CH8AsN3O4 [#14] by HSE06 → calculated least direct gap 5.76 eV, calculated band gap with spin-orbit coupling 5.74 eV
Sm2Hf2O5S2 [I4/mmm] by HSE06 (remark: 4f levels left out) → calculated least direct gap 3.41 eV, calculated band gap with spin-orbit coupling 3.33 eV, calculated least direct gap with spin-orbit coupling 3.33 eV
IrRbSe2 [#164] by HSE06 → calculated least direct gap 2.20 eV, calculated band gap with spin-orbit coupling 1.98 eV, calculated least direct gap with spin-orbit coupling 2.13 eV
AgRbS [#63] by HSE06 → calculated least direct gap 3.42 eV, calculated band gap with spin-orbit coupling 3.01 eV